Simulation summary

compound	system	method	remark	stable charge across the gap of Si [e]
ordinary near-interfacial Si-Si bond in atomistic model 2 of SiO2 on a Si(001) substrate	site bonded to 1 O + 3 Si, 0.7 Å into Si from interface 1	TASK	one site in one model; shallow levels aren't counted	0.00